r2SCAN+rVV10 with HSE06 band edges run on ZnF2(100) on a perovskite CaSnO3(001) substrate finished: band offset VBM(ZnF2) − VBM(CaSnO3) = -1.18 eV, band offset CBM(ZnF2) − CBM(CaSnO3) = 0.762 eV
DFT-HSE06 run on Tl2Cd5Te3F6 (I-4m2) finished: calculated direct band gap = 2.20 eV, calculated energy gap including spin-orbit interaction = 1.90 eV
r2SCAN+rVV10 run on MgSe(100) with a MgO(100) overlayer finished: interfacial work of separation = 0.457 J/m^2, shortest interatomic distance across the interface = 2.05 Å, dipole-induced potential shift at the interface = -0.679 eV
r2SCAN with HSE06 band edges run on ErSi/InP(001) Schottky junction (remark: this method failed a lab check: a barrier's change between two contacts on one III–V crystal; this method failed a lab check: a barrier's change between two nitrides or other such compounds on Si or Ge; 4f levels left out) finished: electron injection barrier = 0.157 eV, hole injection barrier = 1.18 eV
r2SCAN+rVV10 run on SrHfO3(010) with a MgO(100) overlayer finished: interfacial work of separation = 2.01 J/m^2, shortest interatomic distance across the interface = 2.11 Å, dipole-induced potential shift at the interface = -0.440 eV
DFT-r2SCAN run on MgIn2SnN4 (Pmn21), (110) surface finished: γ_surf = 1.47 J/m^2
r2SCAN+rVV10 run on Si(100) with a HfW2(100) overlayer (remark: this method failed a lab check: work of separation) finished: interfacial work of separation = 4.42 J/m^2
DFT-r2SCAN run on Ti3Ta5C4 (R3m) finished: volume per atom = 13.6 A^3/atom
r2SCAN+rVV10 run on Sb2Te3(0001) with a Ni3B(010) overlayer finished: shortest interatomic distance across the interface = 2.45 Å, dipole-induced potential shift at the interface = 0.532 eV
r2SCAN+rVV10 with HSE06 band edges run on cubic CdS(110) on a Sr2SnS4(100) substrate, fit 2 finished: band offset VBM(CdS) − VBM(Sr2SnS4) = 0.294 eV, band offset CBM(CdS) − CBM(Sr2SnS4) = -1.18 eV
r2SCAN+rVV10 run on AlN(10-10) with a HfH2(112) overlayer, fit 2 finished: shortest interatomic distance across the interface = 2.12 Å, dipole-induced potential shift at the interface = 0.324 eV
r2SCAN with HSE06 band edges run on Be electrode on a-SiO2 (remark: a learned potential made the glass; doubtful) finished: hole injection barrier = 5.46 eV
r2SCAN+rVV10 run on CoSi2(110) with a PtGe(001) overlayer finished: interfacial work of separation = 2.32 J/m^2, shortest interatomic distance across the interface = 2.24 Å, contact potential difference = -0.280 eV
r2SCAN+rVV10 with HSE06 band edges run on LiOH(001) with a V3Sn(100) overlayer (remark: this method failed a lab check: a barrier's change between two metals on one substrate) finished: electron injection barrier = 1.19 eV, hole injection barrier = 5.00 eV
HSE06+SOC run on InAs/In0.125Al0.5Ga0.375P0.125Sb0.875 heterojunction, coherently strained to (001)-oriented InP finished: band offset CBM(In0.125Al0.5Ga0.375P0.125Sb0.875) − CBM(InAs) = 1.10 eV, band offset VBM(InAs) − VBM(In0.125Al0.5Ga0.375P0.125Sb0.875) = -0.420 eV, calculated band gap E_g of InAs = 0.319 eV, calculated band gap E_g of In0.125Al0.5Ga0.375P0.125Sb0.875 = 0.996 eV
DFT-r2SCAN run on Y/InGaP2(110) Schottky junction finished: γ_int = -3.72 J/m^2